Calculations on the gas-phase reaction Ru(CO)4(CNMe) → Ru(CO)4 + CNMe (CNMe: methyl isocyanide) with ωB97M-V//PBE0-D3(BJ) (remark: this method missed its lab check) yield a ΔGr at 700 K and 1 bar of 36 kJ mol⁻¹.